First-principles data

compound & symmetry & system & method & result \\
\hline
CsCl-type barium sulfide & - & hole carriers & HSE06 with spin–orbit coupling & thermoelectric power at 300 K and a carrier density of 1e+18 cm⁻³ 584 μV K⁻¹; thermoelectric power at 300 K and a carrier density of 1e+19 cm⁻³ 387 μV K⁻¹; thermoelectric power at 300 K and a carrier density of 1e+20 cm⁻³ 200 μV K⁻¹; thermoelectric power at 300 K and a carrier density of 1e+21 cm⁻³ 71 μV K⁻¹ \\
Ca6Sn2ON & Fm-3m & - & PBEsol with spin–orbit coupling & superconducting transition temperature for μ* = 0.10 0.00 K; superconducting transition temperature for μ* = 0.16 0.00 K \\
Ca$_{2}$MgSbO$_{6}$ & P2$_{1}$/c & - & r2SCAN meta-GGA & average phonon frequency ⟨ω⟩ 317 cm⁻¹; Debye temperature θ$_{D}$ from the average phonon frequency 609 K; maximum phonon gap width Δω$_{max}$ 81 cm⁻¹; zero-point energy (ZPE) 59.0 meV atom⁻¹; isochoric specific heat capacity (298 K) 0.624 J g⁻¹ K⁻¹ \\
potassium ditellurite & P2$_{1}$/c & - & r2SCAN meta-GGA & isochoric specific heat capacity (298 K) 0.449 J g⁻¹ K⁻¹ \\